{"compound": "hcp In", "space_group": "P63/mmc", "method": "PBEsol", "minimum optical phonon frequency ω_min at the Γ point (imaginary modes negative) [cm⁻¹]": 41.59}